pseudomorphic Mo overlayer on bare TiN(111)-Ti by r2SCAN+rVV10 (remark: this method missed its lab check on wetting; the slab's magnetism may be an artefact) -> energy cost per film atom of growing monolayer 1 from strain-free bulk metal (negative when wetting is favoured) 0.70 eV, ΔE per atom for adding monolayer 2 from unstrained bulk metal -0.03 eV, ΔE per atom for adding monolayer 3 from unstrained bulk metal 0.48 eV, surface energy change Δγ at 1 ML, with the film metal referenced to its bulk 1.46 J m-2, cohesive energy per atom of the first monolayer on the substrate, including film–substrate bonding, vs. free atoms (positive = bound) 5.28 eV
nickel–tin neutral-atom pair in isolation, lowest electronic state found, head-on collision, vs. center-of-mass energy by scalar-relativistic PBE0 (remark: not checked against measurements) -> r_min(E = 1000 eV) 0.619 Å, r_min(E = 3000 eV) 0.4475 Å
amorphous InGaZnO4 quenched at 270 K/ps, O atom (bonded to 2 In, 1 Ga and 1 Zn at 1.83 to 2.21 Å), quenched sample no. 1, free of defects by HSE06 on r2SCAN geometries (remark: such values missed their lab check; a learned potential made the glass) -> ¹⁷O C_Q -2.72 MHz
clean Si(001)-(2×1) with one subsurface Ga atom just below the reaction site, reaction Si2H6(g) → Si2H5* + H* (dissociative adsorption) at the two atoms of one dimer (bare Si and bare Si), 2.36 nm² surface cell by rev-vdW-DF2//r2SCAN+rVV10 (remark: r2SCAN+rVV10 missed its lab check on barriers) -> E_a (relative to the adsorbed state) 0.17 eV, transition-state energy relative to the separated reactants -0.36 eV, energy barrier of the reverse step 1.91 eV, overall barrier height, largest energy difference between any state and a later, higher one 0.17 eV
gas-phase encounter complex of HfI4 and Si(NH2)3 leading to HfI3 and SiI(NH2)3, doublet; second reactant: a molecular model of a K centre, which is a threefold Si with an unpaired electron; surface modeled: silicon nitride by ωB97X-D3(BJ) -> ΔS(298 K, 1 bar) relative to separated reactants -196.1 J/(mol K), additional inter-reactant Hf–N bond distance 2.37 Å, MBO of the extra Hf–N bond between the two reactants 0.46, q_Hirshfeld (first reactant fragment) -0.29 e, net unpaired spin population on the atoms from the first reactant 0.17
cation-deficient rocksalt GaN with 6.25% Si and 2.08% compensating vacancies on the cation sublattice, unstressed, disorder represented by a single Ga44Si3N48 quasirandom cell by HSE06 on r2SCAN+rVV10 geometries (remark: this method missed its lab check) -> calculated band-gap energy (counting any defect levels) 2.1 eV
bixbyite In2O3, carbon incorporated on the oxygen sublattice, charge state +4, off-site C (interstitial–vacancy-like), free-carrier scattering neglected, defect concentration 1×10²⁰ cm⁻³ by PBEsol (partly with r2SCAN force constants) + T-matrix and Boltzmann transport (remark: the same calculation in r2SCAN missed its lab check on dopants that give free carriers; the defect's scattering is probably a little low; the change in the bonds probably reaches beyond the atoms calculated; rough, as an atom is too loosely held to be harmonic) -> lattice thermal conductivity κ_L at 200 K 11.8 W/m-K, lattice thermal conductivity κ_L at 400 K 6.62 W/m-K, lattice thermal conductivity κ_L at 600 K 4.85 W/m-K
amorphous Al2O3 with 7.2 OH/nm², bis(ethylcyclopentadienyl)ruthenium adsorbed on a full inhibitor layer of acetylacetone (enol) (bound by Hacac + OH* → C5H7O2* + H2O; 3.6 per nm²), 1.11 nm² supercell by transition-state theory on optB88-vdW//r2SCAN+rVV10 (remark: not checked against measurements; crowded by its periodic images; one patch of a glass that a learned potential made; the slab has a lower form; with estimated vibrations) -> Arrhenius activation energy of molecular desorption at 250 °C 0.85 eV, log10(k_des/s⁻¹) for molecular desorption at 150 °C 8.1, log10(k_des/s⁻¹) for molecular desorption at 250 °C 10.1, log10(k_des/s⁻¹) for molecular desorption at 350 °C 11.4
Pca2₁ ZrO2 with 3.12% Zn on cation sites, compensated by vacancies on 1.56% of O sites, fully relaxed (zero stress), one Zr31ZnO63 SQS realization, single ferroelectric domain, Voigt axes 1 ∥ long lattice vector and 3 ∥ P counted from fluorite by PBEsol (remark: not checked against measurements) -> d33 piezoelectric coefficient -2.0 pm/V, d31 piezoelectric coefficient -2.5 pm/V, d32 piezoelectric coefficient -3.5 pm/V, d15 piezoelectric coefficient -2.9 pm/V, d24 piezoelectric coefficient 9.8 pm/V, effective piezoelectric coefficient d33,f of a clamped film along c -3.97 pm/V
Mg1 O1 (Fm-3m), vacant magnesium site, charge 0, spin 1, about D4h symmetry, nucleus: Mg with 6 O at 2.04 to 2.14 Å, 2.14 Å from the atom with the most spin, mean of 8 alike by PBEsol on HSE06 geometries (remark: HSE06, which gave the structure, may spread the hole too far; the isotropic part lacks core polarization) -> A_iso(²⁵Mg) 1.05 MHz, dipolar hyperfine constant b(²⁵Mg) with A∥ = a + 2b -0.04 MHz
gaseous NiBr, name: nickel monobromide by r2SCAN-D4//ωB97X-D3(BJ) (remark: not checked against measurements; the double hybrid and the other functionals disagree; a ground state's spin is unsure) -> EA (adiabatic) 1.65 eV
ordered Hf0.5Zr0.5O2 (Pc), vacant zirconium site, total magnetic moment 0 μB for q = -2 and 1 μB for q = -3, metastable configuration at q = -2 by HISS (remark: a lower electronic state was found; one charge is never the lowest (negative U); one vibration describes it poorly; the host also self-traps holes; such barriers missed their lab check, and real ones can be far lower) -> ΔE_b for hole capture, q = -3 (classical, from potential energy curves along the configuration coordinate) 0.24 eV
gas-phase dissociative electron attachment e⁻ + CNMe → NMe + C⁻, parent molecule: methyl isocyanide by r2SCAN-D4//ωB97X-D3(BJ) (remark: not checked against measurements) -> thermodynamic threshold (T = 0 K) 6.97 eV
gallium–tin neutral-atom pair in isolation, lowest-energy spin-unrestricted solution found by scalar-relativistic PBE0 (remark: unlike r2SCAN's) -> N↑ − N↓ at 0.35 Å separation 3, N↑ − N↓ at 2 Å separation 3
3-layer WSe2 with AbA BcB CbC stacking, site order: bottom to top, uppercase = anion by r2SCAN+rVV10 (remark: not checked against measurements) -> interlayer binding energy per unit area per interface 21.97 meV/Å², ΔV (top vacuum − bottom vacuum) -47.8 mV, OOP 2D polarization (positive when pointing up) -0.423 pC/m
the aqueous cleavage of the Ge-O bond of GeF3-OSiH3 (a cluster model of SiGe's oxide) by HF2⁻, 3 further explicit waters, etchant at 1 mol/L, an alternative to the lowest path found, associative path by ωB97M-V/SMD//B3LYP-D4 (remark: this method missed its lab check; rough, as a constrained structure stands in for a saddle) -> largest free energy barrier at 25 °C measured from the reactants or any preceding minimum 47.5 kJ mol⁻¹
amorphous HfO2 with 6.7 OH/nm², reaction HfCl4 → HfCl3* + Cl* at a full inhibitor layer of trimethoxy(propyl)silane (bound by Si(nPr)(OMe)3 + H* → SiC5H13O2* + CH4O; 2.5 per nm²), surface cell area 1.19 nm², p = 10 Pa by transition-state theory on optB88-vdW//r2SCAN+rVV10 (remark: not checked against measurements; from a constrained structure, not a true saddle; in the adsorbed product the ligand only bridges to the surface; one patch of a glass that a learned potential made; the product can fall back, so it assumes a further step that takes 1 s; the top may be a constrained point on the way into the layer; with estimated vibrations) -> log10 of the net rate per site in s⁻¹ at 150 °C, ignoring competing reactions 1.2, log10 of the net rate per site in s⁻¹ at 250 °C, ignoring competing reactions -1.5, log10 of the net rate per site in s⁻¹ at 350 °C, ignoring competing reactions -3.4
a-In–Ga–Zn–O with cation ratio In:Ga:Zn = 5:1:3, O atom (neighbours Ga at 1.84 Å (which has 4 O), Ga at 1.91 Å (3 O), In at 2.16 Å (6 O); 3.09 Å from the defect) at an O vacancy (charge 0; the missing O was bonded to 2 In, 1 Ga and 1 Zn; nearest metals Ga at 1.7 Å, Zn at 1.7 Å, In at 2.5 Å, In at 3.0 Å and Ga at 3.5 Å), 1 eV broadening, energies calibrated against the measured ZnO peak by r2SCAN with a full core hole (remark: such values missed their lab check; a learned potential made the glass) -> O K-edge absorption onset at a cross section of 0.25 Mb 532.10 eV, center of gravity of the O K-edge absorption from 528 to 548 eV 538.54 eV, O K-edge XAS peak position (1st of 4 peaks) 535.4 eV, photon energy of O K-edge absorption peak 2 of 4 536.9 eV, position of the 3rd of 4 oxygen K-edge X-ray absorption peaks 538.7 eV, photon energy of the 4th of 4 absorption maxima at the oxygen K edge 545.7 eV
aqueous-phase hydrolysis by H2O of the Si–O bond of the SiO_xN_y model cluster Si(NH2)3-OSiH3, associative mechanism, in pure water, 3 extra water molecules treated explicitly by DLPNO-CCSD(T)/CBS//B3LYP-D4 plus ωB97M-V/SMD solvation (remark: this method missed its lab check; the change with temperature is unreliable; probably overstates the barrier, as another protonated group would leave first) -> per-bond log10 TST rate (rate in s⁻¹) in water alone at T = 80 °C -0.3, per-bond log10 TST rate (rate in s⁻¹) in water alone at T = 160 °C 0.7
gaseous CClI⁺, doublet, cation of: chloroiodomethylene by ωB97X-D3(BJ) -> C partial atomic charge (Hirshfeld) 0.10 e, Cl partial atomic charge (Hirshfeld) 0.36 e, I partial atomic charge (Hirshfeld) 0.55 e, Hirshfeld atomic spin population of carbon 0.61, Hirshfeld atomic spin population of chlorine 0.19, Hirshfeld atomic spin population of iodine 0.20
gaseous GaBr3(NHMe2), name: tribromo(dimethylamine)gallium by ωB97M-V//ωB97X-D3(BJ) -> bromine 4p content of the orbital vacated by vertical electron removal 99 %, rms radius of the hole orbital for vertical ionization 2.4 Å
bare NiSi(010), in the setting Pnma, whose b is the shortest axis, C atom (bonded to 2 C and O, and to Ni of the surface) of intact adsorbed hexafluoroacetylacetone (enol), coverage 0.89 per nm² by PBEsol ΔSCF on r2SCAN+rVV10 geometries (remark: not checked against measurements; the thin slab distorts; the surface is metastable, as it has a lower form) -> core-level C 1s binding-energy shift (relative to C bonded to O and 2 C in gaseous Hhfac, 1.23, 1.43 and 1.54 Å from its heavy neighbours, after adding the adsorbate-free surface's work function) -3.35 eV
gas-phase protolysis Ru(C2H5)Cp(CO)2 + H2O2 → Ru(OOH)Cp(CO)2 + C2H6 by transition-state theory with Eckart tunneling on PW6B95-D3(BJ)//ωB97X-D3(BJ) (remark: the same calculation in ωB97M-V missed its lab check on rates) -> log10 of the high-pressure-limit rate constant (cm³ molecule⁻¹ s⁻¹) at 100 °C -41.3, log10 of the high-pressure-limit rate constant (cm³ molecule⁻¹ s⁻¹) at 200 °C -35.7, log10 of the high-pressure-limit rate constant (cm³ molecule⁻¹ s⁻¹) at 300 °C -31.9, log10 of the high-pressure-limit rate constant (cm³ molecule⁻¹ s⁻¹) at 400 °C -29.3
SiO2(101) in the α-cristobalite phase functionalized with Si-H groups at 4.9 nm⁻², reaction Si-H* + SiMe3(NMe2) → Si-SiMe3* + HNMe2 (SiMe3(NMe2) = (dimethylamino)trimethylsilane), 1.63 nm² supercell by r2SCAN+rVV10 (remark: this method missed its lab check on barriers) -> activation energy E_a referenced to the adsorbed state 1.93 eV, transition-state energy relative to the separated reactants 1.50 eV
H-terminated Si(100)-(2×1) (one H per dimer atom), O atom (in C5H9O2; bonded to C, and to Si of the surface; accepting an H bond from O) of reacted acetylacetone (enol) (turned into C5H9O2 (with H from the slab, on Si)), adsorbate coverage of 0.85 per nm² by PBEsol ΔSCF on r2SCAN+rVV10 geometries (remark: not checked against measurements; other products may be lower) -> chemical shift ΔE_b of the O 1s photoelectron line against C-bonded O in acetylacetone vapour -0.91 eV
gas-phase dipolar dissociation e⁻ + FeCl(CO)2 → FeCl(CO)⁻ + CO⁺ + e⁻ by r2SCAN-D4//ωB97X-D3(BJ) (remark: not checked against measurements; a ground state's spin is unsure) -> thermodynamic threshold (T = 0 K) 13.43 eV
V_O near the a-SiO2/a-InGaZnO4 interface, model 2, 5.4 Å into the amorphous SiO2 from interface 1, total charge 0, reaction: Si-Si + H2S → Si-SH + H-Si by r2SCAN (remark: one path at one site in one model; an end point may not be fully relaxed; more than one step, with one saddle converged; the path dips below its start; not checked against measurements) -> energy barrier from the initial state to the transition state 2.03 eV
HCl adsorbed on bare Co(0001), coverage 1.19 per nm², intact by RPBE (remark: the same calculation in r2SCAN+rVV10 missed its lab check; at best metastable, as a reacted form is lower in r2SCAN+rVV10) -> ΔE_ads (negative means binding) -0.03 eV
gaseous HfCpMe⁻, doublet, anion of: (cyclopentadienyl)(methyl)hafnium by B2GP-PLYP-D3(BJ)//ωB97X-D3(BJ) (remark: spin-contaminated) -> electronic energy difference E(quartet) − E(doublet) 0.51 eV
parallel bilayer of boron phosphide on MoS2 sliding from AbA Bc to AbA Ca stacking, stacking order: bottom → top, anions: uppercase, in-plane lattices: strained to match by r2SCAN+rVV10 (remark: not checked against measurements; only one of the two stackings is stable, so it can't switch) -> shift in the vacuum electrostatic potential step, Δ(V_above − V_below) -23.2 mV, switchable P_2D (half the absolute change in vertical dipole per area) 0.103 pC/m
W(110) (bare) against a-Si3N4 terminated by NH2 at 4.3 per nm² and NH at 4.3 per nm², initial uptake of Mo(C6H6)2 after the inhibitor acetylacetone (enol) (100 Pa; a layer with a one-molecule gap in each cell wherever it stays), P_prec = 10 Pa by transition-state theory on r2SCAN+rVV10 (no better than guessing on published processes) (remark: this method missed its lab check on sticking probabilities; first steps on ideal surfaces, not a film's selectivity; one patch of a glass that a learned potential made; the limits are for a further step that takes 1 s or no time; the slab has a lower form; this approach missed its lab check on selectivity; uptake on Si3N4 may be too low; uptake on W(110) may be too high) -> log10 uptake-rate ratio, W(110) over Si3N4, at 150 °C (lower bound) 16.8, log10 uptake-rate ratio, W(110) over Si3N4, at 250 °C (lower bound) 14.5, log10 uptake-rate ratio, W(110) over Si3N4, at 350 °C (lower bound) 13.0, upper bound on log10 of the uptake-rate ratio, W(110) to Si3N4, at 150 °C 20.4, upper bound on log10 of the uptake-rate ratio, W(110) to Si3N4, at 250 °C 17.4, upper bound on log10 of the uptake-rate ratio, W(110) to Si3N4, at 350 °C 15.2
the reaction acac* → CH3CCHC(CH3)O* + O* on Al/Ir-terminated IrAl(110), acac: acetylacetonate by rev-vdW-DF2 (remark: not checked against measurements) -> reaction energy for separately adsorbed reactants and products -0.26 eV